We ran GGA-PBEsol on Ni6SiGe (P4/mmm) (-1% uniaxial strain along [100]) and found that its volume per atom is 10.6 Å^3/atom.